With transition-state theory with Eckart tunneling on ωB97M-V//ωB97X-D3(BJ), we obtain for the gas-phase ligand exchange Hf(N(CH3)2)3Cp + Al(CH3)3 → Hf(N(CH3)2)2(CH3)Cp + Al(N(CH3)2)(CH3)2 (remark: not checked against measurements; part of the path wasn't followed, so the barrier may be higher; overstated, as the saddle lies below the reactants) a log10 of the high-pressure-limit rate constant (cm³ molecule⁻¹ s⁻¹) at 100 °C of -14.0, a log10 of the high-pressure-limit rate constant (cm³ molecule⁻¹ s⁻¹) at 200 °C of -14.5, a log10 of the high-pressure-limit rate constant (cm³ molecule⁻¹ s⁻¹) at 300 °C of -14.7 and a log10 of the high-pressure-limit rate constant (cm³ molecule⁻¹ s⁻¹) at 400 °C of -14.9. With r2SCAN+rVV10, we obtain for the reaction Si-O + HCl → Si-Cl + H-O of one molecule with one Si-O bond in amorphous SiO2 of low density (at one 1.63 Å bond picked as typical, with the attacked Si bonded to 4 O, and the leaving O to 2 Si at an angle of 127° to the bond, before the molecule comes) (remark: the glass is a bond-switching model) a Bader atomic charge Q of the attacked silicon centre of 3.26 e and a Bader charge on the leaving O atom of -1.62 e. Calculations on randomly placed Cr vacancies in Cr3Si [Pm-3n] (6.2 per 100 lattice sites, or 8% of the Cr sites, begun with parallel moments) with LDA on PBEsol geometries (remark: from only one cell) yield a site-averaged absolute magnetic moment of 0.00 μ_B and a highest absolute value of the atom-resolved magnetic moments mi of 0.03 μ_B. Calculations on the Y–N complex (Y_Zr–N_O) in zircon-type ZrSiO4 (in its lowest form at each charge) with DFT-HSE06 (remark: the supercell may bias an open shell's anisotropy; not checked against measurements) yield a formation energy relative to the unstrained crystal at -1.5% hydrostatic volume strain, defect charge 0 of 233 meV, a formation energy relative to the unstrained crystal at +1.5% hydrostatic volume strain, defect charge 0 of -229 meV, a change in defect formation energy at -2% biaxial strain in the (001) plane for charge state 0 of 424 meV, a change in defect formation energy at +2% biaxial strain in the (001) plane for charge state 0 of -368 meV, an E_form(ε = -1%) − E_form(ε = 0), uniaxial σ ∥ [100], q = 0, lowest-energy orientation of 62 meV and an E_form(ε = +1%) − E_form(ε = 0), uniaxial σ ∥ [100], q = 0, lowest-energy orientation of -129 meV.